* bare Ir(111), inhibitor layer of aniline (bound by aniline → aniline*), 1.59 nm² cell, 0.6 molecules per nm²: r2SCAN+rVV10 average nitrogen–iridium distance for the bonds that attach the adsorbate to the surface 2.20 Å, average carbon–iridium distance for the bonds that attach the adsorbate to the surface 2.18 Å, mean Bader charge summed over the atoms of a molecule's largest adsorbed fragment -0.04 e, change in cell dipole moment relative to the uninhibited surface, positive with the positive end outward 1.07 e Å